Simulation summary

Q: What does HSE06 give for BaSr7Cu3Co5O24 [Cm, No. 8]?
A: The sizes of the largest moments within atomic spheres (Co) is 2.55 μB, the sizes of the largest moments within atomic spheres (Cu) is 0.70 μB and the sizes of the largest moments within atomic spheres (O) is 0.14 μB.

Task: estimate the r2SCAN result for Mg2ScS3 [P-3m1].
Answer: states at the Fermi level 0.26 per eV per atom

Task: estimate the r2SCAN result for Ca4Th3PuN8 [R-3m, No. 166].
Answer: magnetisation 0.18 T

Q: What does r2SCAN give for Mn6Ni16As7 [Fm-3m]?
A: The net moment is 0.89 μB/atom.